With HSE06 hybrid DFT, we obtain for AlB5N6 (space group P3m1, trigonal) (+2.25% biaxial strain in the (0001) plane, other dimensions held) a calculated band gap of 5.2 eV.
Calculations on Ba2IrZnO6 (space group Fm-3m, cubic) (-1% biaxial strain in the (001) plane) with HSE06 hybrid DFT (remark: not the ground state) yield a calculated band gap of 1.5 eV.
Calculations on In2GaAlSb4 (space group Cm) with evGW0@r2SCAN yield a calculated band gap of 0.7 eV.
With DD-RSH-CAM, we obtain for GaSe (space group Pnnm) a calculated band gap of 2.2 eV. When GaSe (phase not stated) is measured, the band gap is 2.0 eV (approximate value).